Computed values

crystal & space group & method & atomic volume [Å3/atom] \\
\hline
PdIn2Se4 & P21/c & r2SCAN+rVV10 & 24.8 \\